Simulation summary

- amorphous Ga-Zn-O with Ga:Zn = 1:5, Zn atom (with a share of the trapped electrons; neighbours O at 2.00, 2.00 and 2.09 Å; nearest metal Zn at 2.43 Å; 2.25 Å from the defect) at interstitial H (charge -1; as a hydroxyl; nearest metals Zn at 2.2 Å, Zn at 2.4 Å, Zn at 2.4 Å, Zn at 2.4 Å and Zn at 2.8 Å): r2SCAN (remark: not checked against measurements; a learned potential made the glass; it may ionize in a larger cell; metals trap two of the electrons, and in HSE06 such forms are almost never as stable as charge +1; includes a lasting rearrangement of the glass; without the cell's charged background, about 0.2 eV higher per unit of positive charge; with the core hole its sign may differ) initial-state Zn 1s core-level binding energy shift relative to the Zn average in the defect-free film 0.25 eV, initial-state ΔBE(Zn 1s) vs. the same atom without the defect 0.32 eV
- amorphous Ga-Zn oxide (Ga:Zn = 1:2), Zn atom (bonded to 5 O; to 4 O without the defect; 3.94 Å from the defect) at an O vacancy (charge +2; the missing O was bonded to 1 Ga and 2 Zn; nearest metals Zn at 2.4 Å, Ga at 2.4 Å, Zn at 3.0 Å, Zn at 3.2 Å and Zn at 3.5 Å): r2SCAN (remark: not checked against measurements; a learned potential made the glass; without the cell's charged background, about 0.2 eV higher per unit of positive charge; with the core hole its sign may differ) initial-state Zn 1s core-level binding energy shift relative to the Zn average in the defect-free film 0.23 eV, initial-state ΔBE(Zn 1s) vs. the same atom without the defect -0.24 eV
- amorphous InGaZnO4, Zn atom (bonded to 4 O; 3.56 Å from the defect) at interstitial H (charge -1; as H on metal; nearest metals Ga at 1.7 Å, Zn at 1.7 Å, Zn at 2.7 Å, Ga at 3.3 Å and Ga at 3.3 Å): r2SCAN (remark: not checked against measurements; a learned potential made the glass; usually not the lowest form at this charge; includes a lasting rearrangement of the glass; without the cell's charged background, about 0.2 eV higher per unit of positive charge; with the core hole its sign may differ) initial-state Zn 1s core-level binding energy shift relative to the Zn average in the defect-free film -0.09 eV, initial-state ΔBE(Zn 1s) vs. the same atom without the defect 0.07 eV
- amorphous In-Zn-O with In:Zn = 1:5, Zn atom (bonded to 4 O; 3.68 Å from the defect) at an O vacancy holding one H (charge -1; as H on metal; the missing O was bonded to 4 Zn; nearest metals Zn at 1.9 Å, Zn at 1.9 Å, Zn at 2.0 Å, Zn at 2.5 Å and In at 3.0 Å): r2SCAN (remark: not checked against measurements; a learned potential made the glass; it may ionize in a larger cell; metals trap two of the electrons, and in HSE06 such forms are almost never as stable as charge +1; without the cell's charged background, about 0.2 eV higher per unit of positive charge; with the core hole its sign may differ) initial-state Zn 1s core-level binding energy shift relative to the Zn average in the defect-free film -0.34 eV, initial-state ΔBE(Zn 1s) vs. the same atom without the defect -0.56 eV
- amorphous In-Zn-O with In:Zn = 1:2, Zn atom (with a share of the trapped electrons; neighbours O at 1.90 and 2.05 Å; nearest metal Zn at 2.39 Å; 1.72 Å from the defect) at an O vacancy (charge 0; the missing O was bonded to 1 In and 3 Zn; nearest metals Zn at 1.7 Å, Zn at 1.8 Å, In at 2.2 Å, Zn at 2.7 Å and In at 3.0 Å): r2SCAN (remark: not checked against measurements; a learned potential made the glass; it may ionize in a larger cell; includes a lasting rearrangement of the glass; with the core hole its sign may differ) initial-state Zn 1s core-level binding energy shift relative to the Zn average in the defect-free film 1.17 eV, initial-state ΔBE(Zn 1s) vs. the same atom without the defect 0.95 eV